Computed values

Mo₂PtNi (Pmmm, orthorhombic) / LDA (VWN) / density of states within about 0.2 eV of the Fermi energy: 0.817 states/eV per atom / mean magnitude of the group velocity on the Fermi surface: 3.569 10⁵ m/s